Formula & System & Theory & Remark & Average initial-state Al 2p chemical shift referenced to the mean peak position in amorphous Al2O3 between 3 and 5.5 Å from the metal [eV] & Minimum initial-state Al 2p core-level shift relative to the mean line in amorphous Al2O3 3 to 5.5 Å from the metal [eV] & Maximum Al 2p initial-state CLS with respect to the average line position 3–5.5 Å from the metal in a-Al2O3 [eV] \\
\hline
amorphous Al2O3 MIM capacitor with Mo(110) electrodes & model's 22 Al atoms bonded to five O in the amorphous Al2O3 in a stack & PBEsol on r²SCAN geometries & atoms' shifts narrowly missed their lab check; one small model of the interface; the stack has a lower, rebuilt form; the shift's zero is unsure by a few tenths of an eV; the frozen core made Al's shifts 12% off in test molecules & -0.02 & -0.47 & 0.70 \\